Relaxed structures from a DFT study of an SnS-type monolayer of SnSe; at -2% biaxial strain

They can include metastable forms, forms that only their symmetry keeps from distorting, and reference structures, such as a clean host or a free molecule. Many lattices were held, and may come from another functional.

A free-standing sheet (2 Se and 2 Sn atoms), relaxed in r2SCAN+rVV10:
4
Lattice="4.3917 0 0 0 4.0923 0 0 0 17" pbc="T T F"
Se 1.08 0 6.772
Sn 2.635 2.046 7.655
Sn 4.351 0 9.345
Se 1.514 2.046 10.228

A free-standing sheet (2 Se and 2 Sn atoms), relaxed in r2SCAN:
4
Lattice="4.5164 0 0 0 4.0749 0 0 0 17" pbc="T T F"
Se 1.132 0 6.78
Sn 2.69 2.037 7.684
Sn 4.495 0 9.316
Se 1.536 2.037 10.22

A free-standing sheet (2 Se and 2 Sn atoms), relaxed in PBEsol:
4
Lattice="4.1517 0 0 0 4.1525 0 0 0 17" pbc="T T F"
Se 0.948 0 6.774
Sn 2.532 2.076 7.574
Sn 4.072 0 9.426
Se 1.505 2.076 10.226

A free-standing sheet (2 Se and 2 Sn atoms), relaxed in LDA:
4
Lattice="4.1134 0 0 0 4.1142 0 0 0 17" pbc="T T F"
Se 0.93 0 6.794
Sn 2.52 2.057 7.565
Sn 4.023 0 9.435
Se 1.5 2.057 10.206
